Formula	Space group	Theory	Highest polar longitudinal optical phonon frequency [cm^-1]	measured
trigonal SrMg2BiSb	No. 156	r2SCAN and r2SCAN+rVV10	257	-
rhombohedral HfZr3S8	No. 166	r2SCAN and r2SCAN+rVV10	345	-
anti-CdCl2-type Cs2O	R-3m	r2SCAN and r2SCAN+rVV10	340	-
orthorhombic Ca3In2P4	No. 58	r²SCAN	348	-
aragonite CaCO3	Pnma	r²SCAN	1601	-
tetragonal GeO2	No. 119	r²SCAN	968	-
monoclinic Ni(BF4)F	No. 15	r2SCAN+U and HSE06	1175	-
orthorhombic Sb2Se3	Pnma	r2SCAN and r2SCAN+rVV10	233	-
α-Sr2CrO4	-	r2SCAN+U and HSE06	743	-
triclinic PbC4NH5S2	No. 2	r²SCAN	3474	-
monoclinic Cu2TiF8	No. 12	r2SCAN and HSE06	722	-
h-BN	P63/mmc	r2SCAN and r2SCAN+rVV10	1623	BN (cubic, F-43m): zone-centre LO phonon = 1305 cm⁻¹ (zero-pressure intercept of linear pressure fit, Raman spectroscopy)